Calculated properties

formula & space group & method & average distance from the Li site to its 4 nearest neighbors [angstrom] \\
\hline
Li2Pb2S3 & C2/m & HSE & 2.462 \\
Li$_2$CdSnSeSTe$_2$ & No. 8 & r²SCAN & 2.623 \\
Mg$_2$LiInSe$_4$ & No. 8 & HSE & 2.554 \\
Li$_2$B$_2$STe$_2$Se & No. 5 & r²SCAN & 2.649 \\